When Mo2CaO5 (space group P2_1/m) (+1.5% biaxial strain parallel to (100)) is calculated with r2SCAN meta-GGA, the calculated band gap is 0.00 eV.
When Co2MnGe (space group Fm-3m) (at 5 gigapascals) is calculated with r2SCAN meta-GGA, the density of states within about 0.2 eV of the Fermi level is 0.305 states/eV per atom, the mean Fermi velocity is 5.522 10⁵ m/s, the spin polarisation near the Fermi level is 84.24 % and the largest spin moment on one atom is 3.208 μB. Experimentally, Co2MnGe (Fm-3m) at ambient pressure has an ordered moment of 3.61 μB (for Mn, spin moment, neutron scattering).
When Sn2SrN2 (space group R-3m) (using the CaSn2N2 cell parameters) is calculated with vdW-DF2, the calculated smallest direct gap is 1.014 eV.
We ran r2SCAN meta-GGA on Y2O2ClI (space group P4mm) (on the lattice of La2O2ClI) and found that its calculated band gap is 3.89 eV.
We ran DD-r2SCANH on SnGeSiO6 (space group P312) ((0001) biaxial strain, ε∥ = -4.5%, ε⊥ = 0) and found that its calculated band gap is 7.29 eV.
When CdFe2Y3 (space group P4/mmm) (using the Y3Fe2Zn cell parameters) is calculated with TASK, the density of states within about 0.2 eV of the Fermi level is 1.139 states/eV per atom, the spin polarisation near the Fermi level is -47.67 % and the largest spin moment on one atom is 2.689 μB.
When calcium ferrite-type strontium indate ((010) biaxial strain, ε∥ = -3%, ε⊥ = 0) is calculated with M05, the calculated smallest direct gap is 4.823 eV. In the lab, unstrained SrIn2O4 (tunnel structure, Pnma) shows a band gap of 3.6 eV.
When Al3GaN3As (space group P3m1) (using the GaAl3N3Sb cell parameters) is calculated with rVV10, the lowest optical phonon at the zone centre (negative if imaginary) is 45.52 cm⁻¹.